Simulation summary

Within r2SCAN+rVV10//rev-vdW-DF2, the reaction Rh(CH2CHCHCH2)(Cp)* + O* → Rh(cyclo[CCHCHCHCH])(CH2CHCHCH2)* + OH* on Rh(111) (remark: this method puts whole depositions too far uphill; the slab's lower magnetic state isn't used) is found to have a reaction energy (each species adsorbed separately) of -0.74 eV.